Computed values

reaction SiHF2I(g) + e⁻ → SiHFI⁺(g) + F⁻(g) + e⁻; r2SCAN-D4//ωB97X-D3(BJ) (remark: not checked against measurements); thermochemical onset at 0 K: 11.07 eV
a-Al2O3 with a surface OH coverage of 7.2 per nm², bis(tert-butylimido)bis(dimethylamido)molybdenum adsorbed on a full inhibitor layer of aniline (bound by aniline + OH* → C6H6N* + H2O; 4.5 per nm²), 1.11 nm² slab cell, gas phase at 10 Pa; transition-state theory on optB88-vdW//r2SCAN+rVV10 (remark: not checked against measurements; crowded by its periodic images; one patch of a glass that a learned potential made; the slab has a lower form; with estimated vibrations); log10 θ_mol,eq (fractional, non-reactive) at 250 °C: -6.0
gaseous PH3, name: phosphine; ωB97X-D3(BJ); harmonic normal-mode frequency no. 1 of 6 counted from the lowest: 1024 cm⁻¹; harmonic normal-mode frequency no. 2 of 6 counted from the lowest: 1156 cm⁻¹; harmonic normal-mode frequency no. 3 of 6 counted from the lowest: 1156 cm⁻¹; harmonic normal-mode frequency no. 4 of 6 counted from the lowest: 2450 cm⁻¹; harmonic normal-mode frequency no. 5 of 6 counted from the lowest: 2457 cm⁻¹; harmonic normal-mode frequency no. 6 of 6 counted from the lowest: 2458 cm⁻¹
monoclinic hafnium(IV) oxide, Ta interstitial, charge +1, atom: O with 1 Ta at 2.08 Å and 3 Hf at 2.12 to 2.19 Å, 2.1 Å from the defect; r2SCAN; ground-state q_Bader(O): -1.30 e; change in O Bader charge relative to the perfect crystal: -0.01 e
amorphous InGaZnO4, Ga atom (neighbours O at 1.81, 1.83, 1.89 and 1.89 Å; nearest metal In at 2.98 Å; 2.45 Å from the defect) at an O vacancy (charge +2; the missing O was bonded to 2 In and 1 Zn; nearest metals In at 2.2 Å, Ga at 2.4 Å, Zn at 2.7 Å, Ga at 3.0 Å and In at 3.0 Å); HSE06 on r2SCAN geometries (remark: such values missed their lab check; a learned potential made the glass); C_Q(⁷¹Ga): -23.7 MHz; EFG asymmetry parameter η: 0.38
TiN(111), with a full layer of O in the places of the next N, after adsorbing 19.4 Cl per nm², 0.93 nm² surface cell; RPBE//r2SCAN+rVV10 (remark: a rebuilt layer, which a real surface needn't reach); work function (WF): 6.20 eV; modification-induced work function change, ΔΦ: 0.83 eV
P42/nmc tetragonal HfO2, Gd on 6.25% of cation sites, compensating O vacancies on 1.56% of O sites, epitaxially strained to the (111) plane of the polar phase at +2% biaxial strain, in its own lowest-energy orientation, single Hf30Gd2O63 SQS; r2SCAN (remark: not checked against measurements; the tetragonal cell is distorted, and is tetragonal only on average); mean electronic dielectric constant: 4.63
gas-phase reaction MoHI3 → MoI2 + HI; PBE0-D3(BJ) (remark: not checked against measurements); ΔH(298 K) of reaction: 191.7 kJ mol⁻¹; ΔS_rxn at 298 K and 1 bar: 153 J/(mol K)
gas-phase reaction GeH3(nPr) → GeH4 + propene; ωB97M(2)//PBE0-D3(BJ) (remark: not checked against measurements); ΔH(298 K) of reaction: 101.4 kJ mol⁻¹
Si(001) 2×1 surface without co-adsorbates, reaction Cl* + H* → HCl(g) (recombinative desorption) at the two atoms of one dimer (Ge-Cl and Ge-H), 2.36 nm² surface cell; rev-vdW-DF2//r2SCAN+rVV10 (remark: not checked against measurements); E_rxn to fully separated products: 1.66 eV; ΔE_rxn (adsorbed products, before desorption): 1.36 eV; product desorption energy: 0.30 eV
p(2×2)-reconstructed Si(100) slab (initially adsorbate-free, tilted dimers) with F added at a surface density of 8.5 nm⁻², recoil ejection of SiF2 from the surface, 5.12 eV of recoil energy imparted along the outward normal to the entire SiF2 moiety, attached via 2 Si–Si bonds with its Si lying 1.49 Å beneath the topmost atom, 1.18 nm² simulation cell, 0 K, single run; r2SCAN molecular dynamics (remark: may be off, as the trajectory didn't conserve energy well); largest slab-atom displacement at the moment the ejected SiF2 comes clear: 0.48 Å
interstitial O near a-SiO2 on a-InGaZnO4, model 2, in amorphous InGaZnO4, 1.1 Å from interface 2, coordinated by 2 In and 1 Zn in charge state +2 and by 2 In and 1 Zn in charge state -2; TASK (remark: one site in one model; a metastable level in HSE06; the defect moves or rebonds away from this site; not converged with the cell's size; the same calculation in HSE06 missed its lab check); thermodynamic transition level ε(0/-1) relative to the valence band maximum of amorphous InGaZnO4: 1.29 eV
non-crystalline Si3N4 with 4.3 surface NH2 and 4.3 surface NH per square nanometer, HfCl4 adsorbed on a full inhibitor layer of benzoic acid (bound by PhCOOH + NH2* → C7H5O2* + NH3; 4.3 per nm²), less one molecule per cell,, 1.16 nm² supercell; transition-state theory on rev-vdW-DF2//r2SCAN+rVV10 (remark: not checked against measurements; one patch of a glass that a learned potential made; the slab has a lower form; with estimated vibrations); Arrhenius activation energy of molecular desorption at 250 °C: 0.40 eV; log10 of the first-order rate constant for molecular desorption in s⁻¹ at 150 °C: 11.7; log10 of the first-order rate constant for molecular desorption in s⁻¹ at 250 °C: 12.6
the gas-phase silylation AlH(CH3)2 + SiH4 → AlH(SiH3)(CH3) + CH4; CCSD(T)//ωB97X-D3(BJ) (remark: not checked against measurements); molar reaction enthalpy Δ_rH at T = 298 K: -1.9 kJ mol⁻¹
W(110), with half a layer of O in threefold hollows (2×1), H2 adsorbed, 1.13 nm² cell; r2SCAN+rVV10; adsorption-induced change in cell dipole moment, positive with the positive end outward: 0.01 e Å; adsorption-induced change in work function, ΔW: -0.02 eV; zero-point vibrational energy correction to E_ads: 0.03 eV; harmonic entropy change of adsorption, ΔS_ads(250 °C, 1 bar): -47 J/(mol K)
SiC [F-43m], recoiling C atom, bonded to 4 Si, 184-atom cell at 0 K, kicked about 3° off [-1-1-1], 3° from pointing at a bonded neighbour, on a line that passes 0.1 Å from the Si atom 1.9 Å ahead, one trajectory after a recoil of 46.9 eV; r2SCAN molecular dynamics; instantaneous KE of the primary recoil (t = 24.18 fs): 6.56 eV; instantaneous KE of the primary recoil (t = 36.8 fs): 0.72 eV; instantaneous KE of the primary recoil (t = 54.84 fs): 0.15 eV; instantaneous KE of the primary recoil (t = 81.18 fs): 0.93 eV; instantaneous KE of the primary recoil (t = 120.77 fs): 1.62 eV; instantaneous KE of the primary recoil (t = 182.19 fs): 0.87 eV